DFT results

compound & space group & functional & result \\
\hline
MnFePtAl & F$\bar{4}$3m & r2SCAN+SOC & spin contribution to the magnetization 0.86 T \\
Sc$_6$GeC$_2$S$_3$ & C2/m & DFT (r2SCAN) & elastic stiffness constant C$_{11}$ 200 GPa; elastic stiffness constant C$_{12}$ 47.1 GPa; elastic stiffness constant C$_{13}$ 61.6 GPa; elastic stiffness constant C$_{22}$ 211 GPa; elastic stiffness constant C$_{23}$ 78.1 GPa; elastic stiffness constant C$_{33}$ 197 GPa \\
Ca$_2$CuAu$_4$Si$_3$ & P$\bar{4}$m2 & DFT (r2SCAN) & nearest-neighbour Au–Si distance 2.40 Å; nearest-neighbour Cu–Au distance 2.52 Å; nearest-neighbour Ca–Si distance 3.28 Å \\
RbAuBr$_3$ & C2/m & r2SCAN+rVV10 & elastic stiffness constant C$_{44}$ 7.4 GPa; elastic stiffness constant C$_{55}$ 11.3 GPa; elastic stiffness constant C$_{66}$ 6.5 GPa; elastic stiffness constant C$_{15}$ 2.6 GPa; elastic stiffness constant C$_{25}$ -7.1 GPa; elastic stiffness constant C$_{35}$ 0.0 GPa \\
HfCu7Al5 & Imm2 & DFT (r2SCAN) & ε$_1$ at 633 nm -4.3; imaginary part of the dielectric function at 633 nm 21 \\
HfPd$_5$ & C2/m & DFT (r2SCAN) & Fermi-level DOS including spin-orbit effects 0.36 per eV per atom \\
RbDy$_2$CuS$_4$ & Cmcm & r2SCAN shifted to the HSE06 gap & refractive index extrapolated to infinite wavelength 2.36; electronic dielectric constant 5.55; real part of the complex refractive index at 589 nm 2.51; double refraction at long wavelengths 0.126; birefringence at 589 nm 0.152; threshold energy for direct absorption of 1 per micrometer 2.53 eV \\
Co$_5$Ir & Cmmm & DFT (r2SCAN) & Co 3d projected DOS at the Fermi level (states/eV per Co atom) 0.68; Ir 5d projected DOS at the Fermi level (states/eV per Ir atom) 0.67 \\